First-principles data

dissociative electron ionisation of an isolated TaHF2 molecule into TaHF⁺, atomic fluorine and 2 outgoing electrons by PBE0-D3(BJ)//ωB97X-D3(BJ) (remark: not checked against measurements; a ground state's spin is unsure) -> thermochemical threshold energy at 0 K 14.39 eV
adsorbate-free Ru(0001) against model SiOCH (methylated a-SiO2, 2.8 Si-bound CH3 and 1.4 OH per square nanometre), initial uptake of bis(ethylcyclopentadienyl)ruthenium after the inhibitor 3-hexyne (100 Pa; a layer with a one-molecule gap in each cell wherever it stays), P_prec = 10 Pa by transition-state theory on r2SCAN+rVV10 (no better than guessing on published processes) (remark: this method missed its lab check on sticking probabilities; first steps on ideal surfaces, not a film's selectivity; one patch of a glass that a learned potential made; the limits are for a further step that takes 1 s or no time; the slab may have a lower form; this approach missed its lab check on selectivity; uptake on Ru(0001) is rough; uptake on SiOCH may be too high) -> lower limit of log10 of the uptake rate on Ru(0001) over that on SiOCH (150 °C) 14.5, upper limit of log10 of the uptake rate on Ru(0001) over that on SiOCH (150 °C) 18.5
reaction Mo((CH3)3CNH)(NH2)* + H* → Mo(NH2)* + (CH3)3CNH2* on Mo/N-terminated β-Mo2N(001) by harmonic transition-state theory on rev-vdW-DF2 (remark: this method missed its lab check on barriers; only an estimate, as no saddle converged) -> log10 of the backward rate constant in s⁻¹ (300 °C, per site at unit coverages) 7.0
CO on C-type (bixbyite) In2O3(111) after fluorination to 3.4 bridging F per square nanometre, coverage 0.56 × 10¹⁴ cm⁻², molecular state by rev-vdW-DF2//r2SCAN+rVV10 (remark: not checked against measurements; a bond of the surface opens) -> adsorption energy (negative if bound) -0.26 eV
a-InGaZnO (In:Ga:Zn = 1:2:1), O atom (bonded to 1 Ga and 2 Zn; 3.22 Å from the defect) at an O vacancy (charge +2; the missing O was bonded to 1 In and 2 Ga; nearest metals Ga at 2.1 Å, In at 2.4 Å, Ga at 2.5 Å, Ga at 3.2 Å and Ga at 3.4 Å) by r²SCAN (remark: not checked against measurements; a learned potential made the glass; without the cell's charged background, about 0.2 eV higher per unit of positive charge; with the core hole its sign may differ) -> initial-state O 1s binding-energy shift (relative to its element's mean in the defect-free film) -0.24 eV, initial-state O 1s binding-energy shift (relative to the same atom without the defect) 0.12 eV
a-InGaZnO (In:Ga:Zn = 2:1:1), Ga atom (with a share of the trapped electrons; neighbours O at 1.84, 1.96 and 2.04 Å; nearest metal In at 2.66 Å; 1.62 Å from the defect) at an O vacancy holding one H (charge -1; as H on metal; the missing O was bonded to 3 In and 1 Zn; nearest metals Ga at 1.6 Å, In at 1.7 Å, In at 2.4 Å, Zn at 3.0 Å and In at 3.6 Å) by LAK ΔSCF on r2SCAN geometries (remark: not checked against measurements; a learned potential made the glass; metals trap two of the electrons, and in HSE06 such forms are almost never as stable as charge +1; without the cell's charged background, about 0.2 eV higher per unit of positive charge) -> core-level Ga 2p binding-energy shift (relative to its element's mean in the defect-free film) -0.34 eV
Ca-doped orthorhombic Pbcn HfO2 with 3.12% of cation sites doped and charge-compensating O vacancies on 1.56% of O sites, coherent with the (111) plane of the polar phase at +3% biaxial strain, in its own most stable orientation, one SQS supercell (Hf31CaO63) by r2SCAN+rVV10 (remark: not checked against measurements) -> shortest edge of the pseudocubic cell 5.031 Å, middle edge of the pseudocubic cell 5.193 Å, longest edge of the pseudocubic cell 5.536 Å
aminated (001) surface of monoclinic HfO2 with 3.8 bridging NH2 and 3.8 bridging OH groups per nm², C atom (bonded to 3 H and C) of intact adsorbed acetic acid, coverage 0.95 × 10¹⁴ cm⁻² by r2SCAN ΔSCF on r2SCAN+rVV10 geometries (remark: its lab check passed, but had no case like this; the surface is metastable, as it has a lower form; at best metastable, as a reacted form is lower; a bond of the surface opens) -> core-level C 1s binding energy (from the vacuum level of the adsorbate-free surface, calibrated to one measured line) 289.72 eV
clean tungsten (110) surface, reaction C4H9* + H2 → C4H10 + H* at a full inhibitor layer of butanethiol (bound by BuSH → C4H9* + S* + ½ H2; 2.7 per nm²), lateral cell area 1.48 nm², under 10 Pa of gas by transition-state theory on r2SCAN+rVV10 (remark: this method missed its lab check on layers' densities and losses) -> Arrhenius activation energy of desorption of the gaseous product (250 °C) 0.47 eV, log10 of the prefactor of desorption of the gaseous product in s⁻¹ (250 °C) 15.6, log10 of the rate constant of desorption of the gaseous product in s⁻¹ (250 °C) 11.1
non-polar orthorhombic (Pbcn) HfO2 with Gd on 6.25% of the cation sites, Sc on 6.25% of the cation sites and compensating vacancies on 3.12% of the O sites, stress-free, one quasi-random Hf28Gd2Sc2O62 cell by r²SCAN (remark: not checked against measurements) -> shortest edge of the pseudocubic cell 4.984 Å, middle edge of the pseudocubic cell 5.231 Å, longest edge of the pseudocubic cell 5.677 Å
the reaction AlCl2* + NiCl2* → AlCl3* + NiCl* on Al/Ni-terminated NiAl(110) by harmonic transition-state theory on r2SCAN+rVV10//rev-vdW-DF2 (remark: the same calculation in rev-vdW-DF2 missed its lab check on barriers; the saddle is only one stage's, and another may be higher; DFT didn't follow the whole path) -> log10 of the forward rate constant in s⁻¹ (200 °C, per site at unit coverages) 7.9, log10 of the forward rate constant in s⁻¹ (300 °C, per site at unit coverages) 8.6, log10 of the forward rate constant in s⁻¹ (400 °C, per site at unit coverages) 9.1, log10 of the backward rate constant in s⁻¹ (300 °C, per site at unit coverages) 8.8
a-InGaZnO (In:Ga:Zn = 1:1:2), O atom (bonded to 1 In, 1 Ga and 2 Zn at 1.92 to 2.20 Å), quenched, defect-free, sample ID 2 by r2SCAN with semicore states (remark: such values missed their lab check; a learned potential made the glass) -> quadrupole coupling C_Q of ¹⁷O 2.17 MHz
P-doped amorphous SiO2 (PSG) with eight Si atoms for every P atom (simulation cell Si32P4O74), reaction P=O + H2O → P(OH)-OH of one molecule with one P=O bond, at one 1.46 Å bond picked as typical, with the attacked P bonded to 4 O, and the double bond's O to 1 P, at the transition state by r2SCAN+rVV10 (remark: the glass is a bond-switching model) -> imaginary wavenumber with the rest of the glass held still 957 cm-1, distance from the attacked P to the double bond's O 1.55 Å, distance from the attacked P to the molecule's O 2.04 Å, distance from the molecule's O to the transferred H 1.32 Å, distance from the double bond's O to the transferred H 1.14 Å
CH2CHC + O → CHCHC + OH reaction with all species adsorbed on Ir(111) by rev-vdW-DF2 (remark: this method missed its lab check) -> activation barrier from the separately adsorbed reactants 1.38 eV
dissociative electron ionisation of an isolated CH3F molecule into CH3⁺, atomic fluorine and 2 outgoing electrons by ωB97M-V//ωB97X-D3(BJ) -> thermochemical threshold energy at 0 K 14.46 eV
P-for-Cu substitution at the Σ5 (310)[001] STGB of θ-CuAl2, Γ = 1/0.91 atoms/nm² by RPBE (remark: not checked against measurements; the solute relaxes over 1 Å off that site) -> segregation energy from a substitutional site in bulk CuAl2 (negative if bound) (most stable site) -0.41 eV
bare TiN(100), reaction acetone → C3H5O* + H* (by C-H scission, with the H going to the surface's N), 1.16 nm² cell by rev-vdW-DF2//r2SCAN+rVV10 (remark: r2SCAN+rVV10 missed its lab check on barriers; its electronic state is in doubt) -> activation barrier (from the adsorbed state) 0.95 eV, transition-state energy (relative to the separated reactants) -0.01 eV
gaseous AlMe3(OMe2), name: (dimethyl ether)trimethylaluminium by PBE0-D3(BJ)//ωB97X-D3(BJ) (remark: not checked against measurements) -> vertical ionization energy 8.63 eV, adiabatic ionization energy 7.70 eV, adiabatic electron affinity (the anion is in loosely held pieces) 0.60 eV, anion vertical detachment energy (the anion is in loosely held pieces) 3.74 eV
amorphous Ga-Zn oxide (Ga:Zn = 2:1), Ga atom (neighbours O at 1.79, 1.89, 1.89 and 1.89 Å; nearest metal Ga at 2.84 Å; 4.25 Å from the defect) at an O vacancy (charge +1; the missing O was bonded to 3 Ga; nearest metals Ga at 1.8 Å, Ga at 1.9 Å, Ga at 2.7 Å, Ga at 3.4 Å and Zn at 3.4 Å) by HSE06 on r2SCAN geometries (remark: a learned potential made the glass; this form is never the stable one in HSE06) -> net s spin on the atom (in its PAW sphere) 0.004 electrons, net p spin on the atom (in its PAW sphere) 0.004 electrons, net d spin on the atom (in its PAW sphere) 0.001 electrons
a shorted capacitor of polar (Pca21) ZrO2 (001) between RhAl(110) electrodes, 8 cation planes thick, CsCl-type RhAl strained to fit the film, abrupt single-domain model, polarization counted from cubic fluorite by RPBE on r2SCAN+rVV10 geometries (remark: the same calculation in HSE06 missed its lab check) -> electron barrier (interface that the polarization points away from) 1.44 eV, electron barrier (interface that the polarization points toward) 1.66 eV, hole barrier (interface that the polarization points away from) 2.50 eV, hole barrier (interface that the polarization points toward) 2.29 eV
an isolated pair of neutral Fe and Hf atoms, lowest electronic state found, relative to the separate atoms by scalar-relativistic ωB97M-V (remark: not checked against measurements; lacks spin-orbit coupling, which matters here) -> interaction energy (1.6 Å apart) 2.311 eV, interaction energy (1.8 Å apart) 0.269 eV
gaseous SnClI3, name: chlorotriiodotin by binary-encounter-Bethe (BEB) theory on Hartree-Fock orbitals with an ωB97M-V threshold (remark: not checked against measurements) -> total electron-impact ionization cross section at 70 eV 20.8 Å², total electron-impact ionization cross section at 100 eV 19.1 Å², total electron-impact ionization cross section at 200 eV 13.9 Å², total electron-impact ionization cross section at 500 eV 7.66 Å², total electron-impact ionization cross section at 1000 eV 4.52 Å²
gas-phase reaction Lu(OiPr)3 → LuH(OiPr)2 + Me2CO by r2SCAN-D4//PBE0-D3(BJ) (remark: not checked against measurements; the saddle lies below the separated products) -> activation enthalpy at 298 K (one step) 96.2 kJ/mol
gaseous La(iPr-fmd)2⁺, singlet, cation of: bis(N,N'-diisopropylformamidinato)lanthanum by ωB97X-D3(BJ) -> zero-point energy 11.832 eV
first intermediate in the aqueous cleavage of the Si-Si bond of SiH2-SiH2 in the ring SiH2(SiH2)3 (a cluster model of amorphous silicon) by F⁻, 3 further explicit waters, etchant at 1 mol/L, associative path; at this point: adduct by B3LYP-D4/C-PCM -> Si-Si distance (bond to the leaving group) 2.511 Å, Si-F distance (new bond) 1.904 Å, angle between the new bond and the bond to the leaving group 174 degrees
gaseous SeO2Br2, name: dibromodioxoselenium by ωB97X-D3(BJ) -> Se-O distance (center to ligand) 1.586 Å, Se-Br distance (center to ligand) 2.296 Å, Br-Se-Br angle 100 degrees, Br-Se-O angle 108 degrees, O-Se-O angle 122 degrees
melt-quenched amorphous InGaZnO4 (quench rate 270 K/ps), O atom (bonded to 2 In and 1 Zn; 3.49 Å from the defect) at interstitial H (charge -1; as a hydroxyl; nearest metals In at 2.7 Å, In at 2.8 Å, Ga at 3.2 Å, In at 3.5 Å and Zn at 3.5 Å) by r²SCAN (remark: not checked against measurements; a learned potential made the glass; it may ionize in a larger cell; metals trap two of the electrons, and in HSE06 such forms are almost never as stable as charge +1; without the cell's charged background, about 0.2 eV higher per unit of positive charge; with the core hole its sign may differ) -> initial-state O 1s binding-energy shift (relative to its element's mean in the defect-free film) -0.84 eV, initial-state O 1s binding-energy shift (relative to the same atom without the defect) -0.01 eV
YPd3S4 in Pm-3n, r2SCAN structure by HSE06 + Boltzmann transport with a constant mean free path (remark: not checked against measurements) -> transverse orbital magnetoresistance Δρ/ρ (averaged over three axes, with field times mean free path at 100 T nm) 3.1 %, transverse orbital magnetoresistance Δρ/ρ (averaged over three axes, with field times mean free path at 1000 T nm) 70 %, longitudinal orbital magnetoresistance Δρ/ρ (averaged over three axes, with field times mean free path at 100 T nm) 1.7 %, longitudinal orbital magnetoresistance Δρ/ρ (averaged over three axes, with field times mean free path at 1000 T nm) 17 %
cyclo[CCH(O)CH2CH2CCHCH2CH]_ads → cyclo[CCH(O)CH2CH2CCHCHCH]_ads + H_ads at the rhodium (211) surface by optB88-vdW//rev-vdW-DF2 (remark: not checked against measurements) -> reaction energy (each species adsorbed separately) -0.58 eV
Si vacancy near the SiO2/Si(110) interface, 8.6 Å into the Si from interface 1, at a site bonded to 4 Si by HISS (remark: one site in one model; the same calculation in HSE06 missed its lab check) -> effective correlation energy U (charge +1) 0.37 eV, effective correlation energy U (charge 0) 0.58 eV, effective correlation energy U (charge -1) 0.31 eV
In at the Σ9 (114)[1-10] symmetric tilt grain boundary in bcc Mo, one solute atom per 0.84 nm² by RPBE (remark: only its sign in r2SCAN was checked against measurements) -> Rice-Wang change in the work of separation per solute atom (negative if embrittling) (solute left where the cleavage finds it) -1.02 eV
wurtzite ZnO, complex of a Zn vacancy and In replacing Zn (V_{Zn}–In_{Zn}), charge +1, spin 1, about Cs symmetry, nucleus: In with 4 O at 1.99 to 2.14 Å, part of the defect, 4.57 Å from the atom with the most spin by DD-PBE0 on HSE06 geometries (remark: the isotropic part lacks core polarization) -> isotropic ¹¹⁵In hyperfine coupling a -5.90 MHz, axial ¹¹⁵In hyperfine coupling b (A∥ = a + 2b) 0.13 MHz